Calculated properties

Formula & Case & Functional & Remark & Initial-state In 1s binding-energy shift (relative to its element's mean in the defect-free film) [eV] & Initial-state In 1s binding-energy shift (relative to the same atom without the defect) [eV] \\
\hline
amorphous In-Zn-O with In:Zn = 5:1 & In atom (bonded to 5 O; 2.58 Å from the defect) at interstitial H (charge +1; as a hydroxyl; nearest metals In at 2.6 Å, In at 2.6 Å, In at 2.6 Å, In at 2.8 Å and Zn at 2.8 Å) & DFT-r2SCAN & not checked against measurements; a learned potential made the glass; includes a lasting rearrangement of the glass; without the cell's charged background, about 0.2 eV higher per unit of positive charge; with the core hole its sign may differ & 0.34 & 0.02 \\
amorphous In-Zn oxide (In:Zn = 1:1) & In atom (bonded to 6 O; 3.60 Å from the defect) at an O vacancy holding two H (charge 0; as two H on metals; the missing O was bonded to 2 In and 2 Zn; nearest metals Zn at 2.0 Å, In at 2.1 Å, Zn at 2.5 Å, In at 2.7 Å and In at 3.4 Å) & DFT-r2SCAN & not checked against measurements; a learned potential made the glass; the structure isn't a minimum in HSE06; with the core hole its sign may differ & -0.49 & -0.21 \\
amorphous In-Zn oxide (In:Zn = 2:1) & In atom (bonded to 4 O; to 5 O without the defect; 2.29 Å from the defect) at an O vacancy holding one H (charge +1; as H on metal; the missing O was bonded to 3 In and 1 Zn; nearest metals In at 1.9 Å, In at 2.3 Å, In at 2.3 Å, Zn at 2.7 Å and In at 3.3 Å) & DFT-r2SCAN & not checked against measurements; a learned potential made the glass; without the cell's charged background, about 0.2 eV higher per unit of positive charge; with the core hole its sign may differ & -0.10 & 0.26 \\
amorphous indium gallium zinc oxide with an atomic ratio of In:Ga:Zn = 5:1:3 & In atom (bonded to 5 O; 3.83 Å from the defect) at interstitial H (charge -1; as a hydroxyl; nearest metals Zn at 2.6 Å, In at 2.6 Å, Ga at 2.6 Å, Zn at 2.6 Å and Ga at 2.7 Å) & DFT-r2SCAN & not checked against measurements; a learned potential made the glass; it may ionize in a larger cell; metals trap two of the electrons, and in HSE06 such forms are almost never as stable as charge +1; includes a lasting rearrangement of the glass; without the cell's charged background, about 0.2 eV higher per unit of positive charge; with the core hole its sign may differ & -0.06 & -0.01 \\
amorphous indium gallium zinc oxide with an atomic ratio of In:Ga:Zn = 3:1:1 & In atom (bonded to 5 O; 3.95 Å from the defect) at interstitial H (charge -1; as a hydroxyl; nearest metals Zn at 2.6 Å, In at 2.9 Å, In at 2.9 Å, Ga at 3.0 Å and In at 3.1 Å) & DFT-r2SCAN & not checked against measurements; a learned potential made the glass; it may ionize in a larger cell; metals trap two of the electrons, and in HSE06 such forms are almost never as stable as charge +1; without the cell's charged background, about 0.2 eV higher per unit of positive charge; with the core hole its sign may differ & -0.35 & 0.03 \\
amorphous indium gallium zinc oxide with an atomic ratio of In:Ga:Zn = 1:2:1 & In atom (bonded to 5 O; 3.38 Å from the defect) at interstitial H (charge -1; as a hydroxyl; nearest metals Ga at 2.4 Å, Ga at 2.4 Å, In at 2.8 Å, Ga at 2.9 Å and Ga at 3.0 Å) & DFT-r2SCAN & not checked against measurements; a learned potential made the glass; it may ionize in a larger cell; metals trap two of the electrons, and in HSE06 such forms are almost never as stable as charge +1; includes a lasting rearrangement of the glass; without the cell's charged background, about 0.2 eV higher per unit of positive charge; with the core hole its sign may differ & -0.16 & 0.04 \\
amorphous indium gallium zinc oxide with an atomic ratio of In:Ga:Zn = 10:1:1 & In atom (with a share of the trapped electrons; neighbours O at 2.09, 2.20, 2.31 and 2.32 Å; nearest metal In at 2.89 Å; 2.71 Å from the defect) at interstitial H (charge -1; as a hydroxyl; nearest metals Ga at 2.5 Å, In at 2.7 Å, In at 2.9 Å, In at 2.9 Å and In at 2.9 Å) & DFT-r2SCAN & not checked against measurements; a learned potential made the glass; metals trap two of the electrons, and in HSE06 such forms are almost never as stable as charge +1; without the cell's charged background, about 0.2 eV higher per unit of positive charge; with the core hole its sign may differ & 0.22 & 0.02 \\
amorphous In-Ga-O with In:Ga = 2:1 & In atom (with a share of the trapped electrons; neighbours O at 2.10, 2.18 and 2.40 Å; H at 2.11 Å; nearest metal In at 2.82 Å; 1.4 Å from the defect) at an O vacancy with one H 2.6 Å away (charge -1; as H on metal; the missing O was bonded to 2 In and 1 Ga; the metals nearest to the vacant site are In at 1.4 Å, In at 1.9 Å, Ga at 2.2 Å, In at 3.4 Å and In at 3.4 Å) & DFT-r2SCAN & not checked against measurements; a learned potential made the glass; metals trap two of the electrons, and in HSE06 such forms are almost never as stable as charge +1; without the cell's charged background, about 0.2 eV higher per unit of positive charge; with the core hole its sign may differ & 0.51 & 1.09 \\
amorphous In2O3 & In atom (bonded to 6 O; 3.97 Å from the defect) at an O vacancy holding one H (charge -1; as H on metal; the missing O was bonded to 3 In; nearest metals In at 1.7 Å, In at 1.9 Å, In at 2.2 Å, In at 3.3 Å and In at 3.7 Å) & DFT-r2SCAN & not checked against measurements; a learned potential made the glass; the structure isn't a minimum in HSE06; it may ionize in a larger cell; metals trap two of the electrons, and in HSE06 such forms are almost never as stable as charge +1; without the cell's charged background, about 0.2 eV higher per unit of positive charge; with the core hole its sign may differ & -0.07 & 0.09 \\
amorphous indium gallium zinc oxide with an atomic ratio of In:Ga:Zn = 2:1:3 & In atom (bonded to 5 O; 3.59 Å from the defect) at an O vacancy with one H 2.6 Å away (charge -1; as H on metal; the missing O was bonded to 3 In and 1 Zn; the metals nearest to the vacant site are In at 1.8 Å, Zn at 2.3 Å, In at 2.3 Å, In at 2.6 Å and Zn at 2.8 Å) & DFT-r2SCAN & not checked against measurements; a learned potential made the glass; it may ionize in a larger cell; metals trap two of the electrons, and in HSE06 such forms are almost never as stable as charge +1; without the cell's charged background, about 0.2 eV higher per unit of positive charge; with the core hole its sign may differ & 0.29 & 0.12 \\
amorphous In-Ga-O with In:Ga = 3:1 & In atom (neighbours O at 2.07, 2.11, 2.12 and 2.14 Å; H at 1.88 Å; nearest metal Ga at 3.04 Å; 1.88 Å from the defect) at an O vacancy holding one H (charge +1; as H on metal; the missing O was bonded to 4 In; nearest metals In at 2.0 Å, In at 2.2 Å, In at 2.4 Å, In at 2.6 Å and In at 3.3 Å) & DFT-r2SCAN & not checked against measurements; a learned potential made the glass; without the cell's charged background, about 0.2 eV higher per unit of positive charge; with the core hole its sign may differ & 0.20 & 0.52 \\
amorphous In-Zn-O with In:Zn = 1:2 & In atom (bonded to 6 O; 2.56 Å from the defect) at interstitial H (charge -1; as a hydroxyl; nearest metals Zn at 2.3 Å, Zn at 2.5 Å, In at 2.6 Å, In at 2.6 Å and In at 2.8 Å) & DFT-r2SCAN & not checked against measurements; a learned potential made the glass; it may ionize in a larger cell; metals trap two of the electrons, and in HSE06 such forms are almost never as stable as charge +1; includes a lasting rearrangement of the glass; without the cell's charged background, about 0.2 eV higher per unit of positive charge; with the core hole its sign may differ & -0.17 & -0.04 \\